{"compound": "CdSnO₃", "space_group": "C2/m", "system": "uniaxial strain ε = -2.4% along [010]", "method": "r2SCAN", "energy relative to the unstrained cell [meV/atom]": 5.155, "uniaxial stress, positive in tension [GPa]": -4.877}